First-principles data

Q: What does r²SCAN+rVV10 give for a surface Pt atom (bonded to 9 Pt, and to Al of the adsorbate; 0.1 Å above the adsorbate-free surface's top heavy atom; one of 2 alike) beside the adsorbed product of the step AlMe2(OiPr) → AlMe(OiPr)* + Me* on clean Pt(111) (adsorbate coverage of 0.94 per nm²) (remark: the program warned about the relaxation's electronic state; the product may have lower forms)?
A: The length of the shortest platinum–platinum bond is 2.75 Å, the maximum bond distance r_max(Pt–Pt) is 2.84 Å and the surface–adsorbate Pt–Al bond length is 2.47 Å.